First-principles data

zinc-blende GaAs (F-43m), Zn on Ga's site next to a vacancy of As, net spin 0 μB at charge +2 and 1 μB at charge +1 | DD-r2SCAN (remark: one charge is never the lowest (negative U); such values missed their lab check) | full width at half maximum of the emission band at 0 K for electron capture at charge +2 0.11 eV
monoclinic zirconium(IV) oxide, Ir$_{\mathrm{Zr}}$, net magnetization 2 μB (q = +1), 1 μB (q = 0) | DD-r2SCAN (remark: the spin is unsure; such values missed their lab check) | full width at half maximum of the emission band at 0 K for electron capture at charge +1 0.53 eV